Computed values

Formula, Symmetry, Case, Theory, Result
Nb2NiSb, P21/m, -, DFT-PBEsol, volume 17 Å³/atom
N1 Ta1, P-62m, "+3% uniaxial strain along [1-100], other dimensions held", DFT-r2SCAN, "energy relative to the unstrained cell 16.70 meV/atom; uniaxial stress, positive in tension 15.58 GPa"
Ca1 Fe4 Ge4 La1, P4/mmm, -, DFT-r2SCAN, magnetic moment 0.9 μB/atom
Al1 Ni6 Tl3 Y2, C2/m, "+3% biaxial strain in the (100) plane, other dimensions held", DFT-r2SCAN, mean distance to the nearest neighbour 2.566 Å; shortest distance from Tl to its first shell of neighbours 2.605 Å; longest distance from Tl to its first shell of neighbours 2.985 Å